Computed values

1. FeKSe2 (C2/c), (001)-plane biaxial strain: +3%: PBE (remark: not the ground state) largest K–ligand distance in the first coordination shell 3.688 Å, strain perpendicular to the (001) plane -1.147 %